DFT results

## monoclinic zirconia, Sc(Zr)-Sc(Zr) associate, charge -1, spin 1/2, about C1 symmetry, nucleus: Zr with 7 O at 2.05 to 2.24 Å, 2.24 Å from the atom with the most spin
r²SCAN on HSE06 geometries results
remark: this charge is never the stable one; the isotropic part is numerically unsure by about 3 MHz; the isotropic part lacks core polarization; in a test radical the isotropic part was over 25% off the all-electron value
a_iso(⁹¹Zr): 9.34 MHz